1. YInSc2N4 (Pmm2): DFT-LDA enthalpy of formation -1.64 eV per atom
2. CdGa4As4S (R3m): DFT (PBEsol) enthalpy of formation -0.37 eV per atom